Within PBEsol, the band of the skeletal bend at N bonded to two C and two Ru (mixed with the rock of CH3 bonded to N; symmetric Ru-N stretch of N bonded to two C and two Ru; the highest in wavenumber of 3 such; one mode per cell) at the reacting site before the step NMe2* + H* → HNMe2 (earlier: HNMe2 dissociates at a bond to H) on pristine Ru(0001) slab (in-plane cell area of 1.0 nm²) (remark: not checked against measurements) is found to have an IIR per cell (E ⊥ surface) of 0.2 km/mol.
Within rev-vdW-DF2 on r2SCAN+rVV10 geometries, the reaction Si-O + NH3 → Si-NH2 + H-O of one molecule with one Si-O bond in amorphous SiOₓ with x = 1.5 (modelled as Si44O66) (at the bond with the lowest transition state found) (remark: barely checked against measurements; the glass is a bond-switching model; probably about 0.2 eV too low, to judge by coupled cluster on molecules) is found to have an Ea (from the molecule's lowest state next to the bond) of 0.97 eV.
Within DD-PBE0, interstitial H in amorphous In-Ga-Zn oxide (In:Ga:Zn = 2:1:1) (171-atom sample no. 3, Fermi level at the conduction band minimum, against ½H2) (remark: a learned potential made the glass; not checked against measurements) is found to have an E_form at the most stable site (OH beside 2 trapped e⁻, q = -1) of -0.02 eV.
Within DD-r2SCAN, a Mo atom occupying a Ti lattice site in tetragonal SrTiO3 (net magnetization 1 μB (q = +1), 2 μB (q = 0)) (remark: the carrier changes its orbital on the way; depends on the cell's size; may include a distortion of the host itself; from an extrapolated curve; such barriers missed their lab check, and real ones can be far lower) is found to have a classical thermal barrier for hole capture from the 1D configuration-coordinate model, starting charge state 0 of 1.11 eV.
Within PBEsol on rescaled r2SCAN geometries, the V_Mo–Cl complex in MoP [P-6m2] (relative to the vacancy-free host, Cl adjacent to 2 Mo and 6 P, HCl as Cl source and H2 as by-product, pure Mo as reservoir for the removed Mo) (remark: not checked against measurements) is found to have a dissolution energy neglecting zero-point vibrations of 5.88 eV and an impurity solution energy after r2SCAN zero-point correction of 5.89 eV.
Within r2SCAN on r2SCAN+rVV10 geometries, a Mg atom (bonded to 7 C, and to N of the surface) of intact adsorbed MgCp2 on bare cubic TaN(100), distorted (coverage 0.65 per nm²) (remark: the thin slab distorts; the surface is metastable, as it has a lower form; partly dissociated, with a bond stretched by over 18%) is found to have a Bader atomic charge q(Mg) in the electronic ground state of 1.65 e, a Bader charge of Mg with the core hole (hole charge included) of 2.05 e and a screening electrons gained by the adsorbate with the core hole (Bader count, which overstates charge transfer) of 0.66.
Within PW6B95-D3(BJ)//ωB97X-D3(BJ), the reactant complex of the gas-phase protolysis Ru(acac)2(CO)2 + HCOOH → Ru(HCOO)(acac)(CO)2 + Hacac (singlet; Hacac: acetylacetone (enol), acac: acetylacetonate) (remark: not checked against measurements) is found to have an enthalpy relative to the separated reactants at 298 K of -44.5 kJ mol⁻¹.
Ge(100)-(2×1), with one OH and one H on each dimer, and every OH on the same side of the row (1.28 nm² cell) was studied in HSE06//r2SCAN+rVV10, where its E_VBM − E_vac for the upper half of the slab equals -5.29 eV and its E_LUMO − E_vac for the upper half of the slab equals -3.54 eV.